With PBEsol (partly with r2SCAN force constants) + T-matrix, we obtain for a germanium-for-silicon substitution (GeSi) in 3C-SiC (space group F-43m) (neutral) (remark: not checked against measurements) a resonant phonon-scattering frequency of 6.0 THz.